DFT results

As measured, Ge (Fd-3m) has a shear modulus of 54.8 GPa, a Young's modulus of 131.6 GPa (isotropic aggregate from single-crystal elastic constants), a C11 of 129.2 GPa (diamond, single crystal), a C12 of 48.8 GPa (single crystal, 298 K) and a C44 of 67.1 GPa (single crystal, 298 K). At the DFT (LDA) level, diamond-cubic germanium shows an electronic density of states near the Fermi level (within about 0.4 eV) of 0.046 states/eV per atom, a Hill shear modulus of 48.70 GPa, an E_VRH of 119.0 GPa, an elastic stiffness coefficient c11 of 119.2 GPa, an elastic stiffness coefficient c12 of 47.34 GPa and an elastic stiffness coefficient c44 of 59.69 GPa. At the DFT-PBEsol level, orthorhombic AuPtCu7 (Imm2) shows an electronic density of states near the Fermi level (within about 0.4 eV) of 0.316 states/eV per atom and an E_mix (ref. Pt8Au and Cu8Au, both Immm) of -60.52 meV per atom. According to r²SCAN+SOC, a B-for-C substitution (site 2 of 5) in trigonal Nb9TaC5 (P3m1) (with 20% boron) has an electronic density of states near the Fermi level (within about 0.4 eV) of 0.461 states/eV per atom. According to r²SCAN+SOC, Hf8Ti8Al31Ga (R3m) has an electronic density of states near the Fermi level (within about 0.4 eV) of 0.370 states/eV per atom. According to rev-vdW-DF2, a neutral Ta-on-Ti antisite (site 1 of 2) in Ti3Ta2NbRu6 (I4/mmm) (24-atom cell) has an electronic density of states near the Fermi level (within about 0.4 eV) of 1.177 states/eV per atom. At the r²SCAN+rVV10 level, a neutral Y-on-Ca antisite (next to 3 Ca, 12 Ni and 1 Y) in Ca3YNi8 (Cm) (36-atom cell) shows an electronic density of states near the Fermi level (within about 0.4 eV) of 0.799 states/eV per atom. According to DFT-r2SCAN, a neutral Rh vacancy in rhombohedral Rh3Ca2As (R-3m) (cell size N_atoms = 24) has an electronic density of states near the Fermi level (within about 0.4 eV) of 0.472 states/eV per atom. According to DFT-r2SCAN, Cs substituting for Ba in BaCuSi (P213) (1 in 8) has an electronic density of states near the Fermi level (within about 0.4 eV) of 0.522 states/eV per atom. At the HISS level, VMoNi8 (P4/m) shows an electronic density of states near the Fermi level (within about 0.4 eV) of 0.521 states/eV per atom, a Hill shear modulus of 90.47 GPa, an E_VRH of 242.1 GPa, a highest Gamma-point phonon wavenumber of the calculated cell of 280.1 cm-1, an E_mix (ref. MoNi4 and VNi4, both I4/m) of -0.476 meV per atom and a Poisson's ratio (Hill) of 0.338. At the r²SCAN+SOC level, NbN (P-62m) shows an electronic density of states near the Fermi level (within about 0.4 eV) of 0.141 states/eV per atom. According to DFT-PBEsol, hexagonal Ga2Mo2C (P6_3/mmc) has an electronic density of states near the Fermi level (within about 0.4 eV) of 0.416 states/eV per atom, a Hill shear modulus of 92.79 GPa, an E_VRH of 235.3 GPa, an elastic stiffness coefficient c11 of 273.9 GPa, an elastic stiffness coefficient c12 of 79.33 GPa and an elastic stiffness coefficient c13 of 118.2 GPa. At the DFT-r2SCAN level, AlB2-type scandium diboride (P6/mmm) shows an electronic density of states near the Fermi level (within about 0.4 eV) of 0.265 states/eV per atom. At the DFT-PBEsol level, orthorhombic GaMgSr (Pnma) shows an electronic density of states near the Fermi level (within about 0.4 eV) of 0.701 states/eV per atom. According to v2-sregTM, triclinic RbO8 (P-1) has an electronic density of states near the Fermi level (within about 0.4 eV) of 0.317 states/eV per atom. At the GAM level, tetragonal Au4SrAs2 (P4_2/mnm) shows an electronic density of states near the Fermi level (within about 0.4 eV) of 0.280 states/eV per atom. According to DFT-HSE06, a S-for-Se substitution (site 7 of 8) in triclinic MoWTa2Se8 (P1) (sublattice concentration 1/16) (remark: doubtful: the cells may differ in a second way, such as a distortion that only some of them made, so their differences needn't come from the stated change) has an electronic density of states near the Fermi level (within about 0.4 eV) of 0.224 states/eV per atom.